NaBiSiO5 (110) [#2] by the study of adsorption in HSE06+D4 (starting from r²SCAN's structures) => adsorption energy of H by HSE06+D4 -2.93 eV